Pd5AgGe2 (Immm, no. 71)
functional: r2SCAN
states at the Fermi level per eV per atom of its element (Pd 4d): 0.25
states at the Fermi level per eV per atom of its element (Ag 4d): 0.041
states at the Fermi level per eV per atom of its element (Ge 4s): 0.11
states at the Fermi level per eV per atom of its element (Ge 4p): 0.33

RbCo2As2 (I4/mmm, no. 139)
functional: r2SCAN
states at the Fermi level per eV per atom of its element (Co 3d): 0.51
states at the Fermi level per eV per atom of its element (As 4s): 0.006
states at the Fermi level per eV per atom of its element (As 4p): 0.30

LaRh2GaAs (P4/nmm, no. 129)
functional: r2SCAN
states at the Fermi level per eV per atom of its element (La 5d): 0.87
states at the Fermi level per eV per atom of its element (La 4f): 0.11
states at the Fermi level per eV per atom of its element (Rh 4d): 0.80
states at the Fermi level per eV per atom of its element (Ga 4s): 0.046
states at the Fermi level per eV per atom of its element (Ga 4p): 0.74
states at the Fermi level per eV per atom of its element (As 4s): 0.029

Y2Pd3Ga4Al (P-4m2, no. 115)
functional: r2SCAN
states at the Fermi level per eV per atom of its element (Y 4d): 0.80
states at the Fermi level per eV per atom of its element (Pd 4d): 0.25
states at the Fermi level per eV per atom of its element (Ga 4s): 0.038
states at the Fermi level per eV per atom of its element (Ga 4p): 0.51
states at the Fermi level per eV per atom of its element (Al 3p): 0.23

strontium ferrate(IV) (C2/m, no. 12)
functional: r2SCAN+U
states at the Fermi level per eV per atom of its element (Sr 4d): 0.005
states at the Fermi level per eV per atom of its element (Fe 3d): 0.072
states at the Fermi level per eV per atom of its element (O 2p): 0.078

La6AgTe8 (R-3, no. 148)
functional: r2SCAN+rVV10
states at the Fermi level per eV per atom of its element (Ag 4d): 0.010
states at the Fermi level per eV per atom of its element (La 5d): 0.85
states at the Fermi level per eV per atom of its element (La 4f): 0.11
states at the Fermi level per eV per atom of its element (Te 5s): 0.006
states at the Fermi level per eV per atom of its element (Te 5p): 0.048

Cu5As2 (Ibam, no. 72)
functional: r2SCAN
states at the Fermi level per eV per atom of its element (Cu 3d): 0.13
states at the Fermi level per eV per atom of its element (As 4s): 0.041
states at the Fermi level per eV per atom of its element (As 4p): 0.52

Sr2Cu3As4 (P-4m2)
functional: r2SCAN
states at the Fermi level per eV per atom of its element (Sr 4d): 0.086
states at the Fermi level per eV per atom of its element (Cu 3d): 0.086
states at the Fermi level per eV per atom of its element (As 4s): 0.018
states at the Fermi level per eV per atom of its element (As 4p): 0.26

palladium (R-3m, no. 166)
functional: r2SCAN
states at the Fermi level per eV per atom of its element (Pd 4d): 1.20

Y5PtZn4 (P4/mmm)
functional: r2SCAN
states at the Fermi level per eV per atom of its element (Y 4d): 1.10
states at the Fermi level per eV per atom of its element (Pt 5d): 0.15
states at the Fermi level per eV per atom of its element (Zn 3d): 0.020

Ag2Ga2Sn (P4/mbm)
functional: r2SCAN
states at the Fermi level per eV per atom of its element (Ag 4d): 0.060
states at the Fermi level per eV per atom of its element (Ga 4s): 0.15
states at the Fermi level per eV per atom of its element (Ga 4p): 0.30
states at the Fermi level per eV per atom of its element (Sn 5s): 0.090
states at the Fermi level per eV per atom of its element (Sn 5p): 0.45

Co4IrS8 (C2/m)
functional: r2SCAN
states at the Fermi level per eV per atom of its element (Co 3d): 0.13
states at the Fermi level per eV per atom of its element (Ir 5d): 0.059
states at the Fermi level per eV per atom of its element (S 3p): 0.096

Mg2Ag9Ga (P4/mmm, no. 123)
functional: r2SCAN
states at the Fermi level per eV per atom of its element (Ag 4d): 0.040
states at the Fermi level per eV per atom of its element (Ga 4s): 0.085
states at the Fermi level per eV per atom of its element (Ga 4p): 0.61

CoNiZnGa (F-43m, no. 216)
functional: r2SCAN
states at the Fermi level per eV per atom of its element (Co 3d): 0.39
states at the Fermi level per eV per atom of its element (Ni 3d): 0.28
states at the Fermi level per eV per atom of its element (Zn 3d): 0.014
states at the Fermi level per eV per atom of its element (Ga 4s): 0.026
states at the Fermi level per eV per atom of its element (Ga 4p): 0.21

Ta3Rh4Pd (Pmma, no. 51)
functional: r2SCAN
states at the Fermi level per eV per atom of its element (Ta 5d): 0.75
states at the Fermi level per eV per atom of its element (Rh 4d): 0.56
states at the Fermi level per eV per atom of its element (Pd 4d): 0.42

Pt2NiAl (Fm-3m, no. 225)
functional: r2SCAN
states at the Fermi level per eV per atom of its element (Pt 5d): 0.48
states at the Fermi level per eV per atom of its element (Ni 3d): 1.37
states at the Fermi level per eV per atom of its element (Al 3p): 0.31

PdAu3Ga2 (C2/m, no. 12)
functional: r2SCAN
states at the Fermi level per eV per atom of its element (Pd 4d): 0.19
states at the Fermi level per eV per atom of its element (Au 5d): 0.084
states at the Fermi level per eV per atom of its element (Ga 4s): 0.11
states at the Fermi level per eV per atom of its element (Ga 4p): 0.28

LaAuZn3 (Cmcm, no. 63)
functional: r2SCAN
states at the Fermi level per eV per atom of its element (La 5d): 1.72
states at the Fermi level per eV per atom of its element (La 4f): 0.15
states at the Fermi level per eV per atom of its element (Au 5d): 0.095
states at the Fermi level per eV per atom of its element (Zn 3d): 0.011

MgCo8 (I4/mmm, no. 139)
functional: r2SCAN
states at the Fermi level per eV per atom of its element (Co 3d): 0.57

CdBiSb (P1, no. 1)
functional: r2SCAN+rVV10
states at the Fermi level per eV per atom of its element (Cd 4d): 0.007
states at the Fermi level per eV per atom of its element (Bi 6s): 0.026
states at the Fermi level per eV per atom of its element (Bi 6p): 0.46
states at the Fermi level per eV per atom of its element (Sb 5s): 0.037
states at the Fermi level per eV per atom of its element (Sb 5p): 0.37

Sr3Ag4Ga2 (C2/m, no. 12)
functional: r2SCAN
states at the Fermi level per eV per atom of its element (Sr 4d): 0.54
states at the Fermi level per eV per atom of its element (Ag 4d): 0.046
states at the Fermi level per eV per atom of its element (Ga 4s): 0.040
states at the Fermi level per eV per atom of its element (Ga 4p): 1.06

SrRh2SnP (P4/nmm, no. 129)
functional: r2SCAN
states at the Fermi level per eV per atom of its element (Sr 4d): 0.44
states at the Fermi level per eV per atom of its element (Rh 4d): 0.74
states at the Fermi level per eV per atom of its element (Sn 5s): 0.036
states at the Fermi level per eV per atom of its element (Sn 5p): 0.46
states at the Fermi level per eV per atom of its element (P 3p): 0.44

La4Pd (I4/m, no. 87)
functional: r2SCAN
states at the Fermi level per eV per atom of its element (La 5d): 0.95
states at the Fermi level per eV per atom of its element (La 4f): 0.098
states at the Fermi level per eV per atom of its element (Pd 4d): 0.29

Cu6AuAl (P-6m2, no. 187)
functional: r2SCAN
states at the Fermi level per eV per atom of its element (Cu 3d): 0.088
states at the Fermi level per eV per atom of its element (Au 5d): 0.084
states at the Fermi level per eV per atom of its element (Al 3p): 0.44